We ran r2SCAN+rVV10 on the (10-11) Mg2 O8 P2 Sr1 surface [P-3] (11.8 Å film) and found that its specific surface energy is 0.6 J/m².
We ran hybrid DFT (HSE06) on the (100) surface of Zr2Rh2Au [P4/mbm] (3.7 Å film) (remark: doubtful: it includes the strain energy of another functional's geometry) and found that its specific surface energy is 1.9 J/m².
We ran hybrid DFT (HSE06) on the (101) Cu1 In4 Ni1 surface [P4/mmm] (7.1 Å film) (remark: doubtful: it includes the strain energy of another functional's geometry) and found that its specific surface energy is 0.9 J/m².
When the (10-10) Ge2 Mn3 Si1 Zr3 surface [P-62m] (17.0 Å film) is calculated with HSEsol (remark: doubtful: it includes the strain energy of another functional's geometry), the specific surface energy is 2.5 J/m².
When the (010) Ba4 Br5 Sb1 surface [C2/m] (9.8 Å film) is calculated with DFT-PBEsol, the specific surface energy is 0.3 J/m².
When the (11-20) ordered HfAs0.5P0.5 surface [R3m] (10.9 Å film) is calculated with r2SCAN+SOC (remark: doubtful: it includes the strain energy of another functional's geometry), the specific surface energy is 1.9 J/m².
When the (110) surface of Ta3W2Ru [P4/mmm] (6.8 Å film) is calculated with DFT (r2SCAN), the specific surface energy is 3.2 J/m².
We ran DFT-PBEsol on the (110) Na1 O1 surface [Cmce] (6.4 Å film) and found that its specific surface energy is 0.6 J/m².
We ran DFT (r2SCAN) on the (100) Ag2 O4 Si1 Zn1 surface [I-4] (7.4 Å film) and found that its specific surface energy is 1.0 J/m².
We ran MS-B86bl on the (10-10) Al1 Au2 Zr1 surface [P6_3/mmc] (3.8 Å film) (remark: doubtful: it includes the strain energy of another functional's geometry) and found that its specific surface energy is 1.8 J/m².
We ran hybrid DFT (HSE06) on the (110) Au1 Mg1 Pt1 Sc1 surface [F-43m] (6.9 Å film) (remark: doubtful: it includes the strain energy of another functional's geometry) and found that its specific surface energy is 1.2 J/m².
We ran hybrid DFT (HSE06) on the (11-20) Hf2 In1 N1 surface [R3m] (8.0 Å film) (remark: doubtful: it includes the strain energy of another functional's geometry) and found that its specific surface energy is 1.9 J/m².
We ran hybrid DFT (HSE06) on the (010) Hg1 Mg2 Se3 surface [Cc] (6.4 Å film) and found that its specific surface energy is 0.4 J/m².
We ran PET-MAD-S 1.6 (machine-learned potential) on the (10-10) C6 Ca1 surface [R-3m] (6.2 Å film) and found that its specific surface energy is 2.5 J/m².
We ran DFT (r2SCAN) on the (0001) Ir3 Ta1 surface [R-3m] (4.5 Å film) and found that its specific surface energy is 2.7 J/m².
We ran PET-OMat-S (machine-learned potential) on the (111) Nb1 W1 surface [Fd-3m] (14.8 Å film) and found that its specific surface energy is 2.7 J/m².
We ran SG4 on the (110) In1 Mg1 Sc2 surface [Pmmm] (10.3 Å film) (remark: doubtful: it includes the strain energy of another functional's geometry) and found that its specific surface energy is 1.2 J/m².
When the (11-20) surface of HgBiAs [R3m] (10.0 Å film) is calculated with optB86b-vdW (remark: doubtful: it includes the strain energy of another functional's geometry), the specific surface energy is 0.4 J/m².
We ran optPBE-vdW on the (100) Ni4 Sb2 Y1 surface [P4_2/mnm] (3.7 Å film) (remark: doubtful: it includes the strain energy of another functional's geometry) and found that its specific surface energy is 1.3 J/m².
When the (10-10) Rh1 S2 Te1 surface [R-3m] (10.2 Å film) is calculated with DFT (r2SCAN), the specific surface energy is 0.8 J/m².
When the (11-20) Al1 Ca1 Cu2 surface [R-3m] (12.6 Å film) is calculated with hybrid DFT (HSE06) (remark: doubtful: it includes the strain energy of another functional's geometry), the specific surface energy is 1.2 J/m².
We ran EAM (force field) on the (001) Ag1 Cu4 surface [P4/nmm] (17.1 Å film) and found that its specific surface energy is 0.9 J/m².
When the (100) In3 Sc2 surface [P4/m] (3.5 Å film) is calculated with DFT-PBEsol, the specific surface energy is 1.2 J/m².
When the (11-20) Ni1 Pt1 Ru2 surface [R3m] (4.0 Å film) is calculated with SOGGA (remark: doubtful: it includes the strain energy of another functional's geometry), the specific surface energy is 3.0 J/m².